crystal  system  expt.  method  remark  theoretical band gap [eV]
γ-phosphorus(V) nitride (100) surface  3.9 Å slab  P3N5 (amorphous): optical gap 5.1 eV (film, approximate value)  r2SCAN  doubtful: the gap is so narrow that the bands may be crossed or inverted  0.13